DFT (r2SCAN) predicts that InAlP2 (P-4m2) with Ge replacing 6.25% of the P atoms, i.e. 1.4×10²¹ Ge atoms per cm³ (ordered alloy, periodically repeated neutral dopants, lattice constants fixed at the undoped r2SCAN values, no SOC) (remark: not checked against measurements) has a proportion of the CBM wavefunction residing on Ge of 1.3 % and a CB edge exchange splitting (minority spin minus majority spin) of 0.005 eV.